cubic bismuth antimonide in Pm-3m was studied in GGA-PBEsol, where its compression modulus equals 65 GPa.
In3Al2P5 in Imm2 was studied in GFN1-xTB (tight binding), where its compression modulus equals 69 GPa.
Within PET-OMat-S (machine-learned potential), trigonal Cd2 Hg1 S1 Se2 in P3m1 is found to have a compression modulus of 45 GPa.
Within LDA, rhombohedral Al2 In1 N5 Sc2 in R3m is found to have a compression modulus of 231 GPa.
orthorhombic titanium orthosilicate in Pmn2<sub>1</sub> was studied in SevenNet-l3i5 (machine-learned potential), where its compression modulus equals 223 GPa.
cubic Nb1 O3 Pb1 in Pm-3m was studied in GGA-PBEsol, where its compression modulus equals 196 GPa.
Within PET-OMAD-S (machine-learned potential), Al8Sb3As3Bi2 in Fmm2 is found to have a compression modulus of 53 GPa.
Within PET-OMAD-S+D3(BJ) (machine-learned potential), In2AlP2As in P3m1 is found to have a compression modulus of 71 GPa.
rhombohedral Al2 Ga1 In1 O6 in R3 was studied in MACE-MPA-0 (machine-learned potential), where its compression modulus equals 195 GPa.
Within MACE-MPA-0 (machine-learned potential), triclinic Ge1 O6 Si1 Sn1 in P1 is found to have a compression modulus of 30 GPa.
trigonal C8 Si7 Zr1 in P3m1 was studied in PET-OMat-S (machine-learned potential), where its compression modulus equals 192 GPa.
Within MACE-MPA-0 (machine-learned potential), orthorhombic Pt3 Si2 in Cmcm is found to have a compression modulus of 208 GPa.
monoclinic Al1 Ga1 Ge1 O5 in Pc was studied in GGA-PBE, where its compression modulus equals 113 GPa.
monoclinic Al1 In1 N7 Sc4 Y1 in Cm was studied in SevenNet-0 (machine-learned potential), where its compression modulus equals 192 GPa.
Within PET-OMat-S (machine-learned potential), Ga2Al4PAs5 in P3m1 is found to have a compression modulus of 67 GPa.
monoclinic Ag5 Cu1 Sn2 in Pm was studied in MACE-MPA-0 (machine-learned potential), where its compression modulus equals 68 GPa.
Within PET-OMat-S (machine-learned potential), Sr7CaIn2Bi2 in Fmm2 is found to have a compression modulus of 22 GPa.
cubic In3 N4 Sc1 in Pm-3m was studied in LAK, where its compression modulus equals 173 GPa.
Within MACE-MPA-0 (machine-learned potential), monoclinic N2 Nb1 Ta1 in Pm is found to have a compression modulus of 347 GPa.
Within AM05, rhombohedral Li2 Nb1 O6 Ta1 in R3 is found to have a compression modulus of 112 GPa.
zinc-blende SiGe was studied in WC, where its compression modulus equals 82 GPa.
Within PET-OMat-S (machine-learned potential), indium arsenide is found to have a compression modulus of 49 GPa. As measured, InAs (F-43m) has a bulk modulus of 61 GPa.
silver was studied in MACE-MPA-0 (machine-learned potential), where its compression modulus equals 82 GPa. In experiments on Ag (Fm-3m), the bulk modulus is 103.6 GPa (fcc, 298 K).
Within GFN1-xTB (tight binding), rhombohedral As2 In7 P5 in R3m is found to have a compression modulus of 63 GPa.